GGA-PBEsol run on TiN, Fe at the Ti position (remark: not checked against measurements) finished: trace of the relaxation volume tensor = -0.6 Å3, local moment of the impurity atom = 2.8 Bohr magnetons, change in total magnetic moment due to the defect = 3.2 Bohr magnetons, slope of the defect formation energy versus biaxial strain in the (001) plane (tensile positive) = 17 meV/%, formation energy change per unit tensile strain under [100] uniaxial stress = 7 meV/%
r2SCAN+rVV10 run on bare Al(111), band of the Mo-O stretch of O bonded to Mo (one mode per cell) at the reacting site after the step MoOCl4 → MoOCl3* + Cl*, 1.1 nm² cell (remark: not checked against measurements; the product may have lower forms) finished: infrared intensity per cell for polarization perpendicular to the surface = 42 km/mol
PBEsol ΔSCF on r2SCAN+rVV10 geometries run on (101) surface of α-cristobalite SiO2 with a single-silanol density of 4.9 nm⁻², N atom (in C7H12HfNO; bonded to 2 C and Hf) of the adsorbed product of the step O-Hf(C5H5)(NMe2)2* + H2O → O-Hf(C5H5)(NMe2)(OH)* + HNMe2 (earlier: HfCp(NMe2)3 binds at O-H and loses NMe2 as HNMe2), at a coverage of 0.61/nm² (remark: not checked against measurements; the product may have lower forms) finished: XPS N 1s chemical shift referenced to N bonded to 2 C and one Hf in gaseous tris(dimethylamido)cyclopentadienylhafnium = 0.47 eV
harmonic transition-state theory on RPBE//rev-vdW-DF2 run on surface reaction H2(ads) + Cl(ads) → HCl(ads) + H(ads) on Mo(110) bearing 8.9 preadsorbed Cl per nm², cell cross-section 1.12 nm^2 (remark: the barrier may be too high, as the path starts above the reactants' lowest state; the layer rearranges into a higher form than its reference, and a lower one may exist) finished: log10 of the forward reaction rate per site in s⁻¹ at unit coverages and 200 °C = 0.8, log10 of the forward reaction rate per site in s⁻¹ at unit coverages and 300 °C = 2.2, log10 of the forward reaction rate per site in s⁻¹ at unit coverages and 400 °C = 3.2
HSE06 + transition-state theory with a kT/h prefactor run on O-vacancy defect near the interface between Al2O3 and Al0.25Ga0.75N(0001), 2.7 Å into the amorphous Al2O3 from interface 1, the Ga face, (0001), of Al0.25Ga0.75N against Al2O3, total charge +1, reaction: H in the O vacancy → the vacancy + H on a nearby anion (remark: one path at one site in one model; not checked against measurements) finished: log10 of the ZPE-corrected forward rate constant in s⁻¹ at 125 °C = -16.3, log10 of the ZPE-corrected forward rate constant in s⁻¹ at 400 °C = -4.2, log10 kr (s⁻¹, ZPE-corrected, T = 125 °C) = 10.6, log10 kr (s⁻¹, ZPE-corrected, T = 400 °C) = 11.8
GGA-PBEsol run on Σ7 (41-50)[0001] symmetric tilt grain boundary in hcp Ru (remark: the same calculation in r2SCAN missed its lab check) finished: GB energy = 2.178 J m-2
r2SCAN ΔSCF on r2SCAN+rVV10 geometries run on bare MgO(100), O atom (bonded to H and C, and to Mg of the surface) of intact adsorbed HCOOH, coverage 0.71 per nm² (remark: at best metastable, as a reacted form is lower) finished: oxygen 1s ionisation energy referred to the adsorbate-free surface's vacuum level after calibration against a single measured line = 537.19 eV, O 1s chemical shift referenced to the substrate's own O 1s line = 3.32 eV, ΔBE_initial(O 1s) vs. substrate peak = 2.35 eV, final-state contribution to the O 1s core-level shift relative to the substrate peak = 0.97 eV
r²SCAN run on 180° domain wall on the (10-10) plane in wurtzite CuBr, IDB* wall with zigzag geometry (remark: not checked against measurements) finished: domain wall formation energy per unit area = 2.2 mJ/m², domain-wall migration barrier per unit area = 83.2 mJ/m², ΔP (across the wall) = 59.3 μC cm⁻²